| Crystal | System | Functional | Remark | Result |
|---|---|---|---|---|
| MoO2Cl2 on AlN(0001) where each top Al atom carries either OH (three in four) or H2O (one in four) | coverage 1.00 per nm², intact | rev-vdW-DF2//r2SCAN+rVV10 | not checked against measurements; the slab has an unscreened polarization field; the surface is metastable, as it has a lower form | adsorption energy (negative if bound) -0.78 eV |
| bare (010)-oriented β-Ga2O3 surface | Cl atom (in Cl3Ti; bonded to Ti, and to Ga of the surface; one of 2 alike) of the adsorbed product of the step TiCl4 → TiCl3* + Cl*, coverage 0.73 per nm² | r2SCAN on r2SCAN+rVV10 geometries | the surface is metastable, as it has a lower form; the product may have lower forms | Bader charge of Cl (ground state) -0.59 e; Bader charge of Cl (with the core hole, counting its charge) 0.07 e; adsorbate's gain of Bader electrons with the core hole (which overstates the charge transfer) 0.28 |
| bare Cu(111) | C atom (in C6H5CoO; bonded to O and Co, and to Cu of the surface) of the adsorbed product of the step CoCp(CO)2 → Co(C5H5)(CO)* + CO*, coverage 1.14 per nm² | PBEsol ΔSCF on r2SCAN+rVV10 geometries | not checked against measurements; not fully relaxed in its magnetic state; the product may have lower forms | core-level C 1s binding-energy shift (relative to C bonded to O and Co in gaseous CoCp(CO)2, after adding the adsorbate-free surface's work function) -2.13 eV |
| indium zinc oxide (amorphous, 1 In per 2 Zn) | Zn atom (bonded to 4 O at 1.88 to 1.96 Å), defect-free, quenched sample 4 | r2SCAN with semicore states | such values missed their lab check; a learned potential made the glass | quadrupole coupling C_Q of ⁶⁷Zn 19.6 MHz |
| transition state for inward diffusion of F at CoSi2(110) with mixed Co/Si termination | the most weakly bound atom of an adsorbed layer of 9.9 F atoms/nm² (8 per cell), with the others left on the surface, between its most stable site up to 2.15 Å deep and that 2.15 to 4.3 Å deep | rev-vdW-DF2 | the layer reconstructs the surface, and other reconstructions may be lower | largest displacement of a host atom (in the cell, from all its F atoms together) 1.54 Å; strain energy of the host lattice (in the cell, from all its F atoms together) 4.55 eV |
| antipolar orthorhombic (Pbca) ZrO2 with S on 1.56% of the anion sites | stress-free, Zr32O63S cell | r²SCAN | not checked against measurements | shortest edge of the pseudocubic cell 5.064 Å; middle edge of the pseudocubic cell 5.108 Å; longest edge of the pseudocubic cell 5.289 Å |
| zincite (OZn) | zinc vacancy next to a lithium-for-zinc substitution, charge -1, spin 1, about C1 symmetry, nucleus: Zn with 4 O at 1.93 to 2.01 Å, 3.97 Å from the atom with the most spin | HSE | the isotropic part lacks core polarization | principal ⁶⁷Zn hyperfine value (smallest in size) -6.82 MHz; principal ⁶⁷Zn hyperfine value (middle in size) -9.74 MHz; principal ⁶⁷Zn hyperfine value (largest in size) -10.3 MHz |
| GaN(10-10) with 1 ML NH2 atop surface Ga and 1 ML H atop surface N (one per site) | gain peak (mostly the umbrella of CH3 bonded to Si) in the infrared difference spectrum (after less before, reacting groups only, field normal to the surface, 20 cm-1 line width) of the step N-H* + SiMe3(NMe2) → N-SiMe3* + HNMe2, 1.0 nm² cell | r2SCAN+rVV10 | the product may have lower forms | harmonic wavenumber 1261 cm-1 |